{"compound": "α-cristobalite SiO2(101) with 4.9 single silanols per nm²", "system": "reaction O-TaCl4* + AlHMe2 → O-TaHCl3* + AlMe2Cl (ligand swap with a co-reactant; following O-H* + TaCl5 → O-TaCl4* + HCl; the grafted Ta is bonded to one O and one OH of the surface), 1.63 nm² cell", "method": "r2SCAN+rVV10", "remark": "not checked against measurements; the saddle may be that of another motion", "E_a (relative to the adsorbed state) [eV]": 0.59, "ΔE_TS with reactants at infinite separation as reference [eV]": -0.80, "reverse barrier from the adsorbed products [eV]": 0.84, "energetic span of the reaction path, desorption included (largest rise from any state to a later one) [eV]": 1.28}
{"compound": "an O vacancy with added N near the interface of amorphous HfO2 on amorphous SiO2", "system": "0.8 Å into the amorphous SiO2 from interface 1", "method": "HISS", "remark": "one site in one model; the same calculation in HSE06 missed its lab check", "E(+1/0) − E_V, with E_V of amorphous HfO2 [eV]": 0.97, "E(0/-1) − E_V, with E_V of amorphous HfO2 [eV]": 2.33}
{"compound": "Zn/Nb-substituted CaTiO3 in the perovskite structure (1 Ti-site Zn and 2 Ti-site Nb per 8 f.u.)", "system": "lowest-energy configuration found, zero stress, space group P1, pseudocubic axes with a ≤ b ≤ c", "method": "PBEsol", "remark": "not checked against measurements", "a [Å]": 3.826, "length of lattice vector b [Å]": 3.842, "unit-cell dimension c [Å]": 3.857, "formula-unit volume [Å^3]": 56.68, "average bond angle at the anions bridging octahedra [degrees]": 151.6, "largest departure of a unit-cell angle from 90° [degrees]": 1.5}
{"compound": "4H-SiC", "space_group": "P63mc, No. 186", "system": "C–Sc defect pair (C_Si–Sc_Si), energetically preferred configuration in each charge state", "method": "DD-r2SCAN", "remark": "its two charges lie on unlike sites or axes; not checked against measurements", "acceptor ionization energy (0/−1) [eV]": 1.40, "dε(0/-1)/dP, referenced to the VBM [meV/GPa]": -28, "pressure coefficient of E_C − ε(0/-1) [meV/GPa]": 31}
{"compound": "amorphous gallium-zinc oxide (2:1 Ga:Zn)", "system": "O atom (bonded to 1 Ga and 2 Zn; 2.50 Å from the defect) at an O vacancy holding two H (charge 0; as two H on metals; the missing O was bonded to 2 Ga and 2 Zn; nearest metals Ga at 2.2 Å, Ga at 2.4 Å, Zn at 2.5 Å, Zn at 2.6 Å and Ga at 3.6 Å)", "method": "LAK on r2SCAN geometries", "remark": "such values missed their lab check; a learned potential made the glass", "¹⁷O NMR quadrupolar coupling parameter C_Q [MHz]": 4.97}
{"compound": "hexagonal La2O3 with a bare (0001) surface", "system": "surface O atom (bonded to 3 La, and to Si of the adsorbate; 0.5 Å above the adsorbate-free surface's top heavy atom) beside reacted SiHMe3 (split into C3H9Si (on O) and H (on La)), adsorbate coverage of 0.83 per nm²", "method": "HSE06 ΔSCF on r2SCAN+rVV10 geometries", "remark": "its lab check passed, but had no case like this; other products may be lower; a little less sure, as it converged slowly", "binding energy E_b of the oxygen 1s level with respect to the vacuum level of the surface without adsorbates (calibrated to one measured line) [eV]": 535.11}
{"compound": "amorphous In-Zn oxide (In:Zn = 2:1)", "system": "Zn atom (bonded to 5 O; 3.34 Å from the defect) at an O vacancy (charge 0; the missing O was bonded to 3 In; nearest metals In at 1.7 Å, In at 2.3 Å, In at 2.5 Å, In at 3.0 Å and In at 3.2 Å)", "method": "LAK on r2SCAN geometries", "remark": "such values missed their lab check; a learned potential made the glass; the structure isn't a minimum in HSE06; the sign means little, as η is near 1", "C_Q (e²qQ/h) of ⁶⁷Zn [MHz]": 20.4}
{"compound": "amorphous oxide with a metal composition of In:Ga:Zn = 5:1:3", "system": "Ga atom (bonded to 4 O at 1.86 to 1.89 Å), defect-free quenched configuration #6", "method": "r²SCAN", "remark": "such values missed their lab check; a learned potential made the glass", "⁷¹Ga quadrupole coupling constant (C_Q) [MHz]": -8.9, "EFG asymmetry parameter η": 0.34}
{"compound": "Ni2Si", "space_group": "Pnma, No. 62", "system": "S diffusing interstitially, ∥ [010], fastest axis", "method": "r2SCAN + harmonic transition-state theory", "remark": "not checked against measurements; the small cell strains the interstitial, raising its energy; the small cell strains the saddle, raising its energy; an unconverged hop may be higher; most of the impurity would be trapped at vacancies, so a measured diffusivity would be lower", "log10 of the diffusion coefficient in m²/s at 100 °C": -9.0, "log10 of the diffusion coefficient in m²/s at 400 °C": -8.1, "log10 of the diffusion coefficient in m²/s at 800 °C": -7.7, "diffusion activation energy Q (from the slope of the Arrhenius plot at 400 °C) [eV]": 0.14, "log₁₀[D₀/(m² s⁻¹)] at 400 °C": -7.0}
{"compound": "As2Se3 (amorphous)", "system": "one CO molecule, at the bottleneck of one simulation cell, centered 2.24 Å from the nearest atom of the unperturbed glass, shortest guest–host contact C···As 2.77 Å", "method": "rev-vdW-DF2 on r2SCAN+rVV10 geometries", "remark": "not checked against measurements; a learned potential made the glass; one of the path's saddles is unconfirmed, so the barrier may be too low; a lower path may be missing", "permeation barrier (highest point on the lowest-barrier path through the glass, relative to the free gas) [eV]": 0.76, "diffusion barrier (highest point on the lowest-barrier path through the glass, relative to the lowest-energy site) [eV]": 0.88}
{"compound": "amorphous oxide with a metal composition of In:Ga:Zn = 4:2:3", "system": "O atom (neighbours Ga at 1.93 Å (which has 3 O), Zn at 2.06 Å (5 O), In at 2.11 Å (6 O), In at 2.30 Å (6 O); 3.07 Å from the defect) at an O vacancy (charge 0; the missing O was bonded to 1 In, 1 Ga and 1 Zn; nearest metals Ga at 1.7 Å, Zn at 1.9 Å, In at 2.4 Å, Zn at 3.0 Å and Zn at 3.5 Å)", "method": "HSE06 on r2SCAN geometries", "remark": "such values missed their lab check; a learned potential made the glass", "¹⁷O NMR quadrupolar coupling parameter C_Q [MHz]": -2.05, "EFG asymmetry parameter η": 0.82}
{"compound": "monoclinic ZrO2", "space_group": "P21/c", "system": "C on O's site next to Cl on O's site, charge 0, spin 1/2, on the O site with 4 Zr at a mean 2.21 Å and the O site with 3 Zr at a mean 2.09 Å, about C1 symmetry, nucleus: Zr with 6 O at 2.09 to 2.23 Å, 1 C at 2.27 Å and 1 Cl at 3.24 Å, 2.27 Å from the atom with the most spin", "method": "DD-PBE0 on HSE06 geometries", "remark": "this charge is never the stable one", "e²qQ/h (⁹¹Zr) [MHz]": 26.6, "atomic spin population (Voronoi partitioning) [electrons]": 0.005}
{"compound": "Si(100)-(2×1):Cl with Cl–Si–Si–Cl dimers", "system": "Ti atom (in C4H12O4Ti; bonded to 4 O, and to Cl of the surface) of reacted Ti(OMe)4 (turned into C4H12ClO4Ti (with Cl from the slab, on Si)), adsorbate coverage of 0.85 per nm²", "method": "r2SCAN on r2SCAN+rVV10 geometries", "remark": "other products may be lower; less sure, as electrons probably drifted into a level that the hole pulls down", "Bader charge on Ti in the core-hole state, including the charge of the hole [e]": 1.97, "adsorbate Bader electron gain in the core-hole state (overstates charge transfer)": 0.41}
{"compound": "amorphous gallium-zinc oxide (5:1 Ga:Zn)", "system": "Ga atom (bonded to 5 O; 3.96 Å from the defect) at interstitial H (charge +1; as a hydroxyl; nearest metals Ga at 2.4 Å, Ga at 2.5 Å, Ga at 2.7 Å, Ga at 3.1 Å and Ga at 3.4 Å)", "method": "HSE06 on r2SCAN geometries", "remark": "such values missed their lab check; a learned potential made the glass; includes a lasting rearrangement of the glass", "⁷¹Ga quadrupole coupling constant (C_Q) [MHz]": 18.4}
{"compound": "hydroxylated monoclinic HfO2(-111) (2.3 terminal and 2.3 bridging OH per nm²) with OH replaced by Cl at 0.8 per nm²", "system": "recoil ejection of Hf from the surface, Hf launched straight out along the surface normal, E_recoil = 23.75 eV, 6×Hf-O + 1×Hf-Cl bonds, 1.91 Å under the highest atom, A = 1.31 nm², T = 0 K, one run", "method": "r2SCAN molecular dynamics", "ΔE_pot at 10.3 fs [eV]": 1.79, "ΔE_pot at 20.8 fs [eV]": 4.46, "ΔE_pot at 32.8 fs [eV]": 7.11, "ΔE_pot at 46.3 fs [eV]": 9.97, "ΔE_pot at 64.3 fs [eV]": 13.05, "ΔE_pot at 86.8 fs [eV]": 14.23}
{"compound": "LaAlO3 (amorphous)", "system": "reaction La-O + H2 → La-H + H-O of one molecule with one La-O bond, for the bond with the lowest-lying transition state identified", "method": "r2SCAN on r2SCAN+rVV10 geometries", "remark": "barely checked against measurements; a learned potential made the glass; probably about 0.2 eV too low, to judge by coupled cluster on molecules; the search is unsure in glasses with a metal; the attacked bond doesn't fully break", "activation barrier ΔE‡ referenced to the molecule's most stable precursor state at the bond [eV]": 0.30}
{"compound": "tetragonal (P4mm) PbTiO3(001) sandwiched between short-circuited Ag(001) electrodes", "system": "film of 16 cation planes, TiO2 (bottom) and PbO (top) terminations, fcc Ag electrodes coherently strained to the film, sharp interfaces, monodomain, spontaneously switched from P down to P up", "method": "TASK on r2SCAN+rVV10 geometries", "remark": "not checked against measurements; the electrode is strained by up to 5.0%; sensitive to the k-mesh; a band edge is near the Fermi level in r2SCAN+rVV10, so carriers may spill into the film", "out-of-plane electric field in the film (negative when opposite to the polarization) [MV/cm]": -3.5}
{"compound": "product complex of the gas-phase silylation Ni(dmap)2 + Si2H6 → Ni(SiH3)(dmap) + SiH3OCH(CH2N(CH3)2)(CH3)", "system": "singlet; dmap: 1-dimethylamino-2-propoxide", "method": "PW6B95-D3(BJ)//ωB97X-D3(BJ) (ωB97X-V for some structures)", "remark": "not checked against measurements; spin-contaminated", "H_rel (298 K, separated reactants as zero) [kJ/mol]": -55.4}
{"compound": "wurtzite Zn0.67Mg0.33O with Be on 4.17% of the cation sites", "system": "stress-free, one quasi-random Zn30Mg16Be2O48 cell", "method": "r2SCAN+rVV10", "average Born effective charge of O perpendicular to the c axis [e]": -1.96, "mean Z*_∥(O), parallel to c [e]": -2.02}
{"compound": "H-doped In2O3 (Ia-3, 4.8×10²⁰ cm⁻³, 1.04% of O sites substituted)", "system": "neutral dopants arranged periodically, fixed undoped r2SCAN cell, without spin-orbit interaction", "method": "LAK on r2SCAN geometries", "remark": "not checked against measurements", "free electrons per dopant": 1}
{"compound": "polar orthorhombic (Pca21) HfO2 with Sc on 12.5% of the cation sites and W on 6.25% of the cation sites", "system": "stress-free, one quasi-random Hf26Sc4W2O64 cell, uniform polarization reversal through the tetragonal structure", "method": "PBEsol", "remark": "not checked against measurements; the tetragonal structure is distorted", "ferroelectric switching barrier [meV per formula unit]": 52.3, "energy of the switched state relative to the initial state, with the dopant sites unchanged [meV per formula unit]": 0.3, "half of the polarisation reversal 2P_s along the c-axis [μC cm⁻²]": 51.8}
{"compound": "Ru", "space_group": "P63/mmc, No. 194", "system": "Ti_Ru-O_i pair, 96-site supercell, pair separation 2.74 Å, 3 common host neighbors, O coordinated by 4 Ru", "method": "r²SCAN", "closest O-Ru contact [Å]": 1.89}
{"compound": "amorphous gallium-zinc oxide (1:5 Ga:Zn)", "system": "Ga atom (bonded to 4 O; 3.82 Å from the defect) at an O vacancy holding one H (charge +1; as H on metal; the missing O was bonded to 1 Ga and 3 Zn; nearest metals Zn at 1.9 Å, Ga at 2.0 Å, Zn at 2.0 Å, Zn at 2.4 Å and Zn at 3.1 Å)", "method": "HSE06 on r2SCAN geometries", "remark": "such values missed their lab check; a learned potential made the glass", "⁷¹Ga quadrupole coupling constant (C_Q) [MHz]": 19.4}
{"compound": "homogeneous gas-phase protolytic reaction between Al(CH3)2(NH2) and NH3 producing Al(CH3)(NH2)2 and CH4", "method": "CCSD(T)//ωB97X-D3(BJ)", "remark": "the same calculation in ωB97M-V missed its lab check on activation energies", "singlet TS enthalpy relative to isolated reactants (T = 298 K) [kJ/mol]": 41.4}
{"compound": "Si substituting for Al near the a-Al2O3/a-SiO2 interface", "system": "4-coordinated site (all O) in amorphous Al2O3, 1.0 Å away from interface 2", "method": "HISS", "remark": "one site in one model; one charge is only metastable; the glass itself may hold the carrier; the same calculation in HSE06 missed its lab check", "E(+1/0) − E_V, with E_V of amorphous Al2O3 [eV]": 6.70}
{"compound": "amorphous GeSe2", "system": "reaction Ge-Se + HF → Ge-F + H-Se of one molecule with one Ge-Se bond, at one 2.38 Å bond picked as typical, with the attacked Ge bonded to 4 Se, and the leaving Se to 2 Ge at an angle of 80° to the bond", "method": "r2SCAN on r2SCAN+rVV10 geometries", "remark": "barely checked against measurements; a learned potential made the glass; probably about 0.2 eV too low, to judge by coupled cluster on molecules", "transition-state energy relative to the gas-phase molecule and pristine glass [eV]": 1.06, "activation barrier ΔE‡ referenced to the molecule's most stable precursor state at the bond [eV]": 1.30}
{"compound": "single Sn_Si substitutional defect in the first atomic layer of C54-TiSi2(131) with mixed Si/Ti termination", "system": "unit cell with a < b < c", "method": "rev-vdW-DF2", "z(Sn) − z(top atoms of clean surface) [Å]": 0.63, "distance of Sn from the ideal lattice position [Å]": 0.65, "d_min(Sn–Ti) [Å]": 2.76, "d_min(Sn–Si) [Å]": 2.79, "QTAIM charge of Sn [e]": -0.33, "maximum atomic displacement d_max in the host [Å]": 0.14}
{"compound": "the reaction CH3OH* → CH3O* + H* on Ir(211) precovered with 1.6 acac per nm²", "system": "1.82 nm² cell, acac: acetylacetonate", "method": "harmonic transition-state theory on optB88-vdW//rev-vdW-DF2", "remark": "the same calculation in rev-vdW-DF2 missed its lab check on clean surfaces' barriers; the layer has a lower arrangement that the search missed; the barrier may be too high, as the path starts above the reactants' lowest state; the search may have missed a lower arrangement of the layer", "base-10 logarithm of the forward reaction rate constant in s⁻¹ at 200 °C": 5.6, "base-10 logarithm of the forward reaction rate constant in s⁻¹ at 300 °C": 6.9, "base-10 logarithm of the forward reaction rate constant in s⁻¹ at 400 °C": 7.9, "log10 k_b (s⁻¹ per site, unit coverages) at 300 °C": 1.5}
{"compound": "hydroxyl-covered anatase TiO2(001) with a terminal OH density of 4.7 × 10¹⁴ cm⁻²", "system": "surface O atom (bonded to Ti, and to Ti of the adsorbate; 0.1 Å above the adsorbate-free surface's top heavy atom; one of 2 alike) beside the adsorbed product of the step (O)2Ti(NMe2)2* + H2O → (O)2Ti(NMe2)(OH)* + HNMe2 (earlier: Ti(NMe2)4 binds at O-H and loses NMe2 as HNMe2, then the grafted group loses NMe2 as HNMe2 to another O-H), adsorbate coverage of 0.78 per nm²", "method": "HSE06 ΔSCF on r2SCAN+rVV10 geometries", "remark": "its lab check passed, but had no case like this; the real surface's full reconstruction is left out; one NMe2 had taken a further hydrogen beforehand, which the equation doesn't show; the product may have lower forms", "binding energy E_b of the oxygen 1s level with respect to the vacuum level of the surface without adsorbates (calibrated to one measured line) [eV]": 536.31, "O 1s chemical shift referenced to the substrate's own O 1s line [eV]": 0.56}
{"compound": "zincblende GaP", "system": "Si–Si defect pair (Si_Ga–Si_Ga), charge +1, spin 1/2, about C2v symmetry, nucleus: Ga with 4 P at 2.34 to 2.37 Å, 3.86 Å from the atom with the most spin, mean of 2 alike", "method": "HSE06", "remark": "the isotropic part lacks core polarization", "A_iso(⁶⁹Ga) [MHz]": 237, "dipolar hyperfine coupling T(⁶⁹Ga) (A∥ = A_iso + 2T) [MHz]": 8.66}
{"compound": "the aqueous cleavage of the Si-O bond of Si(OH)3-OSi(OH)3 (a cluster model of SiO2) by H3PO4", "system": "1 further explicit water, etchant at 1 mol/L, an alternative to the lowest path found, associative path", "method": "LC-ωPBE-D3(BJ)/SMD//B3LYP-D4", "remark": "this method missed its lab check", "Gibbs free energy barrier at 25 °C (largest rise from the reactants or any preceding minimum) [kJ/mol]": 76.8}
{"compound": "V_N–2H complex near the Si3N4/Si(001) interface", "system": "z = 3.7 Å into amorphous Si3N4, with z = 0 at interface 1", "method": "HSE06", "remark": "one site in one model; one charge is only metastable; the glass itself may hold the carrier; the passivant doesn't stay bonded at the defect; the defect moves or rebonds away from this site; this method missed its lab check", "+3/+1 CTL with respect to the VBM of Si [eV]": -0.44}